B2GP-PLYP-D3(BJ)//ωB97X-D3(BJ) gives gaseous IrCl3 (name: iridium trichloride) an electronic energy of the singlet relative to the triplet of 0.20 eV. ωB97M-V//ωB97X-D3(BJ) gives gaseous Zr(MeCp)2 (name: bis(methylcyclopentadienyl)zirconium) (remark: the singlet is spin-contaminated, so the true gap is probably about twice this) an electronic energy of the singlet relative to the triplet of 0.13 eV. r2SCAN-D4//ωB97X-D3(BJ) predicts that gaseous NbBr2⁺ (triplet, cation of: niobium dibromide) (remark: the singlet is spin-contaminated, so the true gap is probably about twice this) has an electronic energy of the singlet relative to the triplet of 0.30 eV. r2SCAN-D4//ωB97X-D3(BJ) predicts that gaseous SbS⁻ (triplet, anion of: antimony monosulfide) (remark: the singlet is spin-contaminated, so the true gap is probably about twice this) has an electronic energy of the singlet relative to the triplet of 0.20 eV. B2GP-PLYP-D3(BJ)//ωB97X-D3(BJ) gives gaseous IrCl3(OH)⁻ (triplet, anion of: trichloro(hydroxo)iridium) (remark: the singlet is spin-contaminated, so the true gap is probably about twice this) an electronic energy of the singlet relative to the triplet of 0.30 eV. r2SCAN-D4//ωB97X-D3(BJ) predicts that gaseous AuCl2⁺ (triplet, cation of: gold dichloride) (remark: the singlet is spin-contaminated, so the true gap is probably about twice this; a ground state's spin is unsure) has an electronic energy of the singlet relative to the triplet of 0.23 eV. ωB97M-V//ωB97X-D3(BJ) gives gaseous RhFCl2 (name: dichlorofluororhodium) an electronic energy of the singlet relative to the triplet of 0.17 eV and an electronic energy of the quintet relative to the triplet of 0.53 eV. B2GP-PLYP-D3(BJ)//ωB97X-D3(BJ) predicts that gaseous TaCl3Br⁻ (triplet, anion of: bromotrichlorotantalum) (remark: the singlet is spin-contaminated, so the true gap may differ much; a ground state's spin is unsure) has an electronic energy of the singlet relative to the triplet of 0.11 eV. PBE0-D3(BJ)//ωB97X-D3(BJ) gives gaseous TaCl(OH)⁻ (triplet, anion of: chloro(hydroxo)tantalum) (remark: the singlet is spin-contaminated, so the true gap is probably about twice this; a ground state's spin is unsure) an electronic energy of the singlet relative to the triplet of 0.22 eV. r2SCAN-D4//ωB97X-D3(BJ) predicts that gaseous RhCl (name: rhodium monochloride) (remark: the singlet is spin-contaminated, so the true gap is probably about twice this) has an electronic energy of the singlet relative to the triplet of 0.36 eV. r2SCAN-D4//ωB97X-D3(BJ) gives gaseous IrMeCl⁺ (triplet, cation of: chloro(methyl)iridium) (remark: the singlet is spin-contaminated, so the true gap is probably about twice this) an electronic energy of the singlet relative to the triplet of 0.30 eV. PBE0-D3(BJ)//ωB97X-D3(BJ) predicts that gaseous TiCl(OMe) (name: chloro(methoxo)titanium) (remark: the singlet is spin-contaminated, so the true gap is probably about twice this) has an electronic energy of the singlet relative to the triplet of 0.51 eV.